compound	case	functional	remark	log10(net TOF / s⁻¹) at 150 °C, without competing reactions	log10(net TOF / s⁻¹) at 250 °C, without competing reactions	log10(net TOF / s⁻¹) at 350 °C, without competing reactions
SiOCH, modeled as methylated amorphous SiO2 with 2.8 Si-CH3 and 1.4 OH per nm²	reaction O-H* + Ru(dmpd)2 → O-Ru(dmpd)* + Hdmpd (Ru(dmpd)2 = bis(2,4-dimethylpentadienyl)ruthenium) at a full inhibitor layer of (dimethylamino)trimethylsilane (bound by SiMe3(NMe2) + H* → SiC3H9* + C2H7N; 0.7 per nm²), surface cell area 1.45 nm², p = 10 Pa	transition-state theory on optB88-vdW//r2SCAN+rVV10	not checked against measurements; one patch of a glass that a learned potential made; the slab may have a lower form; with estimated vibrations	-7.9	-6.6	-5.7